DFT results

With DFT-HSE06, we obtain for BeZn2SeTeS in Cm an enthalpy of formation of -0.76 eV/atom.